Simulation summary

## amorphous In-Zn oxide (In:Zn = 1:5), Zn atom (bonded to 4 O; 3.42 Å from the defect) at an O vacancy (charge +2; the missing O was bonded to 4 Zn; nearest metals Zn at 1.9 Å, Zn at 2.0 Å, Zn at 2.1 Å, Zn at 2.9 Å and Zn at 3.3 Å)
DFT-r2SCAN results
remark: such values missed their lab check; a learned potential made the glass
⁶⁷Zn NMR quadrupolar coupling parameter C_Q: 12.3 MHz
EFG asymmetry parameter η: 0.13

## non-crystalline In–Ga–Zn oxide with [In]:[Ga]:[Zn] = 2:1:3, Zn atom (bonded to 4 O at 1.94 to 2.14 Å), melt-quench model no. 3, without defects
DFT-r2SCAN results
remark: such values missed their lab check; a learned potential made the glass
⁶⁷Zn NMR quadrupolar coupling parameter C_Q: -20.9 MHz
EFG asymmetry parameter η: 0.85

## Ga-Zn-O in the amorphous phase (Ga:Zn at. ratio 1:1), Zn atom (bonded to 4 O; 3.89 Å from the defect) at an O vacancy holding one H (charge -1; as H on metal; the missing O was bonded to 2 Ga and 1 Zn; nearest metals Ga at 1.2 Å, Ga at 1.8 Å, Zn at 2.1 Å, Ga at 3.4 Å and Ga at 3.7 Å)
LAK on r²SCAN geometries results
remark: such values missed their lab check; a learned potential made the glass; metals trap two of the electrons
⁶⁷Zn NMR quadrupolar coupling parameter C_Q: 26.0 MHz

## amorphous Ga-Zn oxide (Ga:Zn = 1:5), Zn atom (bonded to 4 O; 3.82 Å from the defect) at an O vacancy holding one H (charge -1; as H on metal; the missing O was bonded to 4 Zn; nearest metals Zn at 1.6 Å, Zn at 1.8 Å, Zn at 1.8 Å, Zn at 2.5 Å and Zn at 3.4 Å)
LAK on r²SCAN geometries results
remark: such values missed their lab check; a learned potential made the glass; metals trap two of the electrons, and in HSE06 such forms are almost never as stable as charge +1
⁶⁷Zn NMR quadrupolar coupling parameter C_Q: -14.7 MHz

## In-Zn-O in the amorphous phase (In:Zn at. ratio 1:2), Zn atom (bonded to 4 O at 1.87 to 2.09 Å), melt-quench model no. 6, without defects
DFT-r2SCAN results
remark: such values missed their lab check; a learned potential made the glass
⁶⁷Zn NMR quadrupolar coupling parameter C_Q: 26.6 MHz
EFG asymmetry parameter η: 0.68

## amorphous In-Ga-Zn oxide (In:Ga:Zn = 1:1:4), Zn atom (bonded to 5 O at 1.97 to 2.48 Å), defect-free, quenched sample 6
DFT-r2SCAN results
remark: such values missed their lab check; a learned potential made the glass
⁶⁷Zn NMR quadrupolar coupling parameter C_Q: -18.1 MHz
EFG asymmetry parameter η: 0.18

## non-crystalline In–Ga–Zn oxide with [In]:[Ga]:[Zn] = 3:1:2, Zn atom (bonded to 4 O; 2.46 Å from the defect) at interstitial H (charge -1; as a hydroxyl; nearest metals Ga at 2.3 Å, Zn at 2.5 Å, In at 2.6 Å, In at 2.8 Å and Zn at 2.8 Å)
LAK on r²SCAN geometries results
remark: such values missed their lab check; a learned potential made the glass; it may ionize in a larger cell; metals trap two of the electrons, and in HSE06 such forms are almost never as stable as charge +1
⁶⁷Zn NMR quadrupolar coupling parameter C_Q: 14.7 MHz

## In-Zn-O in the amorphous phase (In:Zn at. ratio 1:3), Zn atom (bonded to 5 O; to 4 O without the defect; 3.83 Å from the defect) at an O vacancy with one H 3.7 Å away (charge -1; as H on metal; the missing O was bonded to 4 Zn; the metals nearest to the vacant site are Zn at 1.3 Å, Zn at 1.7 Å, Zn at 1.7 Å, Zn at 2.8 Å and In at 3.3 Å)
DFT-r2SCAN results
remark: such values missed their lab check; a learned potential made the glass; it may ionize in a larger cell; metals trap two of the electrons, and in HSE06 such forms are almost never as stable as charge +1; includes a lasting rearrangement of the glass
⁶⁷Zn NMR quadrupolar coupling parameter C_Q: -10.7 MHz
EFG asymmetry parameter η: 0.08

## non-crystalline In–Ga–Zn oxide with [In]:[Ga]:[Zn] = 1:3:6, Zn atom (bonded to 4 O at 1.94 to 2.04 Å) (the lower in coupling of 2 such), melt-quench model no. 6, without defects
HSE06 on r²SCAN geometries results
remark: such values missed their lab check; a learned potential made the glass
⁶⁷Zn NMR quadrupolar coupling parameter C_Q: -9.1 MHz

## In-Zn-O in the amorphous phase (In:Zn at. ratio 2:1), Zn atom (bonded to 4 O; 1.88 Å from the defect) at an O vacancy (charge +2; the missing O was bonded to 1 In and 3 Zn; nearest metals Zn at 1.9 Å, Zn at 2.3 Å, Zn at 2.4 Å, In at 2.5 Å and In at 3.3 Å)
LAK on r²SCAN geometries results
remark: such values missed their lab check; a learned potential made the glass
⁶⁷Zn NMR quadrupolar coupling parameter C_Q: 22.9 MHz

## amorphous Ga-Zn oxide (Ga:Zn = 1:2), Zn atom (with a share of the trapped electrons; neighbours O at 1.99, 2.01 and 2.11 Å; nearest metal Zn at 2.53 Å; 1.3 Å from the defect) at an O vacancy (charge 0; the missing O was bonded to 1 Ga and 2 Zn; nearest metals Zn at 1.3 Å, Ga at 1.6 Å, Zn at 1.7 Å, Zn at 3.4 Å and Ga at 3.5 Å)
DFT-r2SCAN results
remark: such values missed their lab check; a learned potential made the glass
⁶⁷Zn NMR quadrupolar coupling parameter C_Q: -16.6 MHz
EFG asymmetry parameter η: 0.43

## non-crystalline In–Ga–Zn oxide with [In]:[Ga]:[Zn] = 3:2:1, Zn atom (bonded to 5 O at 1.89 to 2.48 Å), melt-quench model no. 8, without defects
HSE06 on r²SCAN geometries results
remark: such values missed their lab check; a learned potential made the glass
⁶⁷Zn NMR quadrupolar coupling parameter C_Q: -34.4 MHz

## amorphous In-Ga-Zn oxide (In:Ga:Zn = 5:1:3), Zn atom (bonded to 4 O; 3.87 Å from the defect) at an O vacancy holding two H (charge +2; as one H on metal and a hydroxyl; the missing O was bonded to 2 In, 1 Ga and 1 Zn; nearest metals In at 2.2 Å, Zn at 2.2 Å, In at 2.3 Å, Ga at 2.3 Å and In at 3.4 Å)
HSE06 on r²SCAN geometries results
remark: such values missed their lab check; a learned potential made the glass
⁶⁷Zn NMR quadrupolar coupling parameter C_Q: 28.1 MHz

## Ga-Zn-O in the amorphous phase (Ga:Zn at. ratio 2:1), Zn atom (bonded to 4 O at 1.93 to 2.09 Å), melt-quench model no. 5, without defects
HSE06 on r²SCAN geometries results
remark: such values missed their lab check; a learned potential made the glass
⁶⁷Zn NMR quadrupolar coupling parameter C_Q: 24.0 MHz

## non-crystalline In–Ga–Zn oxide with [In]:[Ga]:[Zn] = 1:2:1, Zn atom (bonded to 4 O; 2.74 Å from the defect) at an O vacancy (charge +2; the missing O was bonded to 1 In and 2 Ga; nearest metals In at 2.4 Å, Ga at 2.4 Å, Zn at 2.7 Å, Zn at 2.8 Å and Zn at 3.0 Å)
HSE06 on r²SCAN geometries results
remark: such values missed their lab check; a learned potential made the glass
⁶⁷Zn NMR quadrupolar coupling parameter C_Q: 14.2 MHz

## Ga-Zn-O in the amorphous phase (Ga:Zn at. ratio 5:1), Zn atom (bonded to 4 O; 2.91 Å from the defect) at interstitial H (charge -1; as a hydroxyl; nearest metals Zn at 2.5 Å, Ga at 2.5 Å, Ga at 2.6 Å, Ga at 2.6 Å and Ga at 2.8 Å)
LAK on r²SCAN geometries results
remark: such values missed their lab check; a learned potential made the glass; metals trap two of the electrons
⁶⁷Zn NMR quadrupolar coupling parameter C_Q: -47.2 MHz